DFT results

When interstitial Cu at the Σ5 (210)[001] symmetric tilt grain boundary in diamond-cubic Si (most stable site, charge 0, one solute atom per 0.99 nm²) is calculated with DFT (r2SCAN), the nearest Si neighbour distance from the Cu solute is 2.50 angstrom, the Cu solute charge from Bader analysis is 0.11 e and the atomic volume of the Cu solute (Voronoi) is 17.8 Å^3.